gaseous BiCl3, name: bismuth trichloride; r2SCAN-D4//ωB97X-D3(BJ) (remark: not checked against measurements); vertical IE: 10.52 eV; adiabatic IE: 10.31 eV; EA_vert: 1.51 eV; EA_ad: 2.35 eV; vertical electron detachment energy of the anion: 3.70 eV
low-density amorphous InGaZnO4 (4.75 g/cm³), O atom (bonded to 4 Zn; 2.87 Å from the defect) at an O vacancy (charge +2; the missing O was bonded to 2 In and 1 Zn; nearest metals Zn at 2.4 Å, Zn at 2.8 Å, In at 2.9 Å, Ga at 3.9 Å and Zn at 4.0 Å); r2SCAN meta-GGA (remark: such values missed their lab check; a learned potential made the glass; includes a lasting rearrangement of the glass; the sign means little, as η is near 1); NQCC C_Q for ¹⁷O: 2.09 MHz; asymmetry parameter η of the electric field gradient tensor: 0.95
Pd3Bi2S2 (I213), r2SCAN structure; LAK; resistivity–mean free path product, constant-λ approximation: 29.5 ×10⁻¹⁶ Ω m²
amorphous SiO2 with 4.1 OH per nm², tricarbonyl(trimethylenemethane)ruthenium adsorbed on a full inhibitor layer of butyltrihydroxysilane (bound by Si(nBu)(OH)3 + H* → SiC4H11O2* + H2O; 2.8 per nm²), less one molecule per cell,, 1.45 nm² cell, gas at 10 Pa; transition-state theory on HSE06-D3(BJ)//r2SCAN+rVV10 (remark: not checked against measurements; one patch of a glass that a learned potential made; the slab has a lower form; with estimated vibrations); log10 of the equilibrium site occupancy (fraction of sites) by the intact molecule at 250 °C, neglecting reactions: -8.1
bare alpha-Al2O3 (0001), N atom (in H8NSi3; bonded to 3 Si, and to Al of the surface) of reacted trisilylamine (split into H8NSi3 (on Al and O) and H (on Al)), surface coverage 0.73 nm⁻²; HSE06 ΔSCF on r2SCAN+rVV10 geometries (remark: not checked against measurements; other products may be lower); ΔEB(N 1s) relative to N bound to 3 Si in SiH3(NSi2H6)(g): -1.22 eV
amorphous In-Ga-Zn oxide (In:Ga:Zn = 1:2:1), O atom (of a hydroxyl; neighbours In at 2.06 Å (which has 6 O), In at 2.17 Å (6 O); H at 0.985 Å; 0.98 Å from the defect) at interstitial H (charge -1; as a hydroxyl; nearest metals In at 2.5 Å, In at 2.6 Å, In at 2.6 Å, Ga at 2.9 Å and In at 3.0 Å); LAK on r2SCAN geometries (remark: such values missed their lab check; a learned potential made the glass; it may ionize in a larger cell; metals trap two of the electrons, and in HSE06 such forms are almost never as stable as charge +1; includes a lasting rearrangement of the glass; the sign means little, as η is near 1); NQCC C_Q for ¹⁷O: -5.69 MHz; asymmetry parameter η of the electric field gradient tensor: 0.98
monoclinic ZrO2 (P21/c, No. 14), substitutional Li impurity at the Zr site, spin-polarized, total moment 1 μB at charge state 0 and 0 μB at charge state -1; r2SCAN meta-GGA (remark: the host also self-traps holes; such energies were too low in their lab check); vertical valence-band-to-defect transition energy, initial charge 0: 2.19 eV
gas-phase dissociative electron attachment e⁻ + MgH(NHMe) → MgH + NHMe⁻; r2SCAN-D4//ωB97X-D3(BJ) (remark: not checked against measurements); thermodynamic threshold (T = 0 K): 2.66 eV